(131)-oriented ordered K0.5Na1.5Al2S3 surface in C2/m, monoclinic by r²SCAN+rVV10 → ionization potential 4.54 eV
(10-12)-oriented SrMgO2 surface in P3121, trigonal by r2SCAN → ionization potential 3.52 eV
(010)-oriented AgPtSbS2 surface in Cmc21, orthorhombic by r2SCAN → ionization potential 4.75 eV
(001)-oriented Cd2SiAs4 surface in Pnma, orthorhombic by r2SCAN → ionization potential 4.99 eV
zabuyelite (Li2CO3), (001) surface plane by r2SCAN → ionization potential 6.39 eV
(100)-oriented La2Si3O9 surface in C2/c, monoclinic by r2SCAN → ionization potential 7.63 eV
(10-10)-oriented CdSe surface in P63mc, hexagonal by r²SCAN+rVV10 → ionization potential 4.71 eV [lab value: CdSe (phase not stated): ionisation energy 6.62 eV (photothreshold)]
(01-1)-oriented Cu3Nb2O8 surface in P-1, triclinic by r²SCAN+U → ionization potential 6.57 eV
Sr2LaTa3O11 in Immm, (001) surface by r2SCAN → ionization potential 6.51 eV
(33-1)-oriented PbCd11(CN2)12 surface in C2/m, monoclinic by r2SCAN → ionization potential 5.05 eV
CsBi4Se7 in C2/m, (51-2) surface by r2SCAN → ionization potential 4.95 eV
(010)-oriented YSeF surface in Cmcm, orthorhombic by r2SCAN → ionization potential 5.36 eV
(010)-oriented M-NdTaO4 surface by r2SCAN (remark: 4f levels left out) → ionization potential 7.39 eV
(100)-oriented Cd2ZnTe2Se surface in Cmc21, orthorhombic by r²SCAN+rVV10 → ionization potential 5.67 eV
Tl6Te3S in C2/m, (001) surface by r2SCAN → ionization potential 4.15 eV
(10-10)-oriented ScAl2CON surface in P63mc, hexagonal by r2SCAN → ionization potential 4.57 eV
(11-2)-oriented Sr5Ge2N6 surface in C2/c, monoclinic by r2SCAN → ionization potential 2.95 eV
Ba9Y2Si6O24 in R-3, (10-11) surface by r2SCAN → ionization potential 4.43 eV
(100)-oriented CaTe2O5 surface in P21/c, monoclinic by r²SCAN+rVV10 → ionization potential 6.92 eV
(10-11)-oriented SrZn2As2 surface in P-3m1, trigonal by r2SCAN → ionization potential 3.78 eV
Ni9O10 in P-1, (10-3) surface by r2SCAN → ionization potential 5.01 eV
Pb2WO5 in C2/m, (11-1) surface by r²SCAN+rVV10 → ionization potential 5.64 eV
(001)-oriented MnCrTeO6 surface in P21212, orthorhombic by r²SCAN+U+rVV10 → ionization potential 6.88 eV
(010)-oriented SrMg2O3 surface in Immm, orthorhombic by r2SCAN → ionization potential 4.44 eV
(2-1-12)-oriented BaGeTeO6 surface in P312, trigonal by r²SCAN+rVV10 → ionization potential 6.58 eV
(010)-oriented Te2SeO7 surface in Pmn21, orthorhombic by r2SCAN → ionization potential 8.39 eV
(11-20)-oriented CaTiMo(AsO4)3 surface in R3c, rhombohedral by r²SCAN+U → ionization potential 6.72 eV
(013)-oriented La2S3 surface in Pnma, orthorhombic by r2SCAN → ionization potential 4.82 eV
(10-1)-oriented CuAl(SO4)2 surface in C2/m, monoclinic by r2SCAN → ionization potential 6.25 eV
(102)-oriented CdBeS2 surface in I-42d, tetragonal by r²SCAN+rVV10 → ionization potential 6.51 eV
(100)-oriented CaIn2S4 surface in Pnma, orthorhombic by r²SCAN+rVV10 → ionization potential 5.30 eV
CdAlSbTe in R3m, (11-20) surface by r2SCAN → ionization potential 5.30 eV